Computed values

Sn3ZrSe8 (P2/m) by LDA → calculated E_LUMO − E_HOMO 0.000 eV
Ga7P2As2Sb3 (Cm), Ge at the Sb position (Ge_Sb) (site 1 of 3), substituted fraction x = 1/9 by r2SCAN → calculated E_LUMO − E_HOMO 0.000 eV
Nb2AsP (C2), neutral As vacancy (V_As) (site 2 of 2), calculated in a cell of 36 atoms by rSCAN → calculated E_LUMO − E_HOMO 0.000 eV
stannite copper cadmium tin selenide (I-42m) by HSE06 → calculated E_LUMO − E_HOMO 0.622 eV
InSc2Y3N6 (P-3m1), neutral N self-interstitial (N_i), calculated in a cell of 36 atoms by HSE06 → calculated E_LUMO − E_HOMO 0.000 eV, net μ_spin per cell 1 Bohr magnetons, largest on-site spin moment 0.180 Bohr magnetons
β-bismuth orthoniobate, Gd at the Nb position (Gd_Nb) (site 2 of 2), substituted fraction x = 1/4 by LC-ωPBE → calculated E_LUMO − E_HOMO 7.888 eV, net μ_spin per cell 7 Bohr magnetons, largest on-site spin moment 6.816 Bohr magnetons
Sr2ScBiO6 (R-3), Lu substituting for Sr, 1 in 8 by HSE06 → calculated E_LUMO − E_HOMO 0.000 eV
Ca2BiSbO6 (R3), neutral Bi interstitial, 40-atom cell by optB86b-vdW → calculated E_LUMO − E_HOMO 0.000 eV
SnZrTeS3, P at the S position (P_S) (site 1 of 3) in a sheet, substituted fraction x = 1/18 by PBEsol → calculated E_LUMO − E_HOMO 0.000 eV
gallium monoselenide (P-6m2), Li at the Se position (Li_Se) (site 1 of 2), substituted fraction x = 1/16 by rVV10 (remark: doubtful: the moment doesn't fit the electron count, so bands are partly filled on this k-mesh) → calculated E_LUMO − E_HOMO 0.000 eV
In3PAsSb (P-4m2), neutral In interstitial, 24-atom cell by PBEsol → calculated E_LUMO − E_HOMO 0.000 eV
Mn2Cr3FeO8 (R-3m), neutral O vacancy (next to 3 Cr and 1 Mn), 28-atom cell by HSE06 → calculated E_LUMO − E_HOMO 1.419 eV, net μ_spin per cell 8 Bohr magnetons, largest on-site spin moment 4.265 Bohr magnetons
Al5In2As6Sb (Cm) by PBEsol → calculated E_LUMO − E_HOMO 0.000 eV
In6PAsSb4 (P1) by r2SCAN → calculated E_LUMO − E_HOMO 0.000 eV
silver tetracyanoborate (P-43m), Zr at the Ag position (Zr_Ag), substituted fraction x = 1/4 by HSE06 (remark: doubtful: the run may have ended in a false, metastable or unconverged electronic or spin state) → calculated E_LUMO − E_HOMO 0.354 eV
rock-salt SnSe (Fm-3m), Nb substituting for Sn, 6.25% Nb by r2SCAN0 (remark: doubtful: the moment doesn't fit the electron count, so bands are partly filled on this k-mesh) → calculated E_LUMO − E_HOMO 0.000 eV, net μ_spin per cell 3.25 Bohr magnetons, largest on-site spin moment 2.114 Bohr magnetons
Ca3Sr3As4P2 (P-62m), Si at the P position (Si_P), substituted fraction x = 1/6 by HSE06 (remark: doubtful) → calculated E_LUMO − E_HOMO 0.131 eV, net μ_spin per cell 1 Bohr magnetons
Ga2In4AsSb5 (P3m1), neutral Sb-on-In antisite (Sb_In) (site 1 of 4), calculated in a cell of 36 atoms by HISS → calculated E_LUMO − E_HOMO 0.000 eV
wurtzite-derived Mg2PN3, Se at the P position (Se_P), substituted fraction x = 1/6 by HSE06 → calculated E_LUMO − E_HOMO 1.726 eV, net μ_spin per cell 1 Bohr magnetons, largest on-site spin moment 0.368 Bohr magnetons
CrSc2SbO8 (Cmmm) by DSH → calculated E_LUMO − E_HOMO 0.915 eV, largest on-site spin moment 2.017 Bohr magnetons
Ga2In2Sc8ON11 (Cm) by HSE06 → calculated E_LUMO − E_HOMO 0.000 eV
Si2GeSn (P2/m), Al at the Si position (Al_Si) (next to 1 Ge and 3 Si), substituted fraction x = 1/16 by r2SCAN → calculated E_LUMO − E_HOMO 0.000 eV
Hf3ZrS5Te3 (Pm) by HISS → calculated E_LUMO − E_HOMO 0.108 eV
CuAu-ordered CuInS2 (P-4m2), Bi substituting for S, 1 in 16 by MS0 → calculated E_LUMO − E_HOMO 0.000 eV
chalcopyrite silver indium ditelluride, Fe at the Ag position (Fe_Ag), substituted fraction x = 1/8 by r2SCAN0 → calculated E_LUMO − E_HOMO 1.282 eV, net μ_spin per cell 3 Bohr magnetons, largest on-site spin moment 2.963 Bohr magnetons
Nb6Mg3O11 (P-3m1), Mo at the Mg position (Mo_Mg) (4-fold site), substituted fraction x = 1/6 by optB88-vdW (remark: doubtful: the moment doesn't fit the electron count, so bands are partly filled on this k-mesh) → calculated E_LUMO − E_HOMO 0.000 eV
In2SnMoO8 (Cmmm), neutral In vacancy, 24-atom cell by DSH → calculated E_LUMO − E_HOMO 2.592 eV, net μ_spin per cell 3 Bohr magnetons, largest on-site spin moment 0.702 Bohr magnetons
Ga4InNAs4 (Cm), neutral As vacancy (V_As) (site 4 of 4), calculated in a cell of 30 atoms by HISS → calculated E_LUMO − E_HOMO 0.151 eV, net μ_spin per cell 1 Bohr magnetons, largest on-site spin moment 0.061 Bohr magnetons
Pt3NiCaO8 (R-3m), neutral Ca-on-Pt antisite (Ca_Pt), calculated in a cell of 26 atoms by PBEsol (remark: doubtful: the moment doesn't fit the electron count, so bands are partly filled on this k-mesh) → calculated E_LUMO − E_HOMO 0.000 eV
Pt2Hf2S3Se5 (P3m1) by LDA → calculated E_LUMO − E_HOMO 0.135 eV
In6NP4As (P3m1), Sn at the In position (Sn_In) (site 2 of 6), substituted fraction x = 1/18 by HSE06 → calculated E_LUMO − E_HOMO 0.000 eV
Zn2Hg3Se5 (Cm), neutral Zn vacancy (V_Zn) (site 2 of 2), calculated in a cell of 30 atoms by LDA → calculated E_LUMO − E_HOMO 0.000 eV